Simulation summary

At the r²SCAN level, orthorhombic Na₃B₂₀ (#65) shows a reflectance at 450 nm of 19 %, a reflectance at 550 nm of 14 %, a reflectance at 633 nm of 10 % and a reflectance at 650 nm of 9 %.